| compound | functional | activation barrier from the separately adsorbed reactants [eV] |
|---|---|---|
| CH₃CH₂C(O)CHCHCHCHCH + O → CH₃CH₂C(O)CHCHCCHCH + OH reaction with all species adsorbed on Mo(110) | RPBE//rev-vdW-DF2 | 1.50 |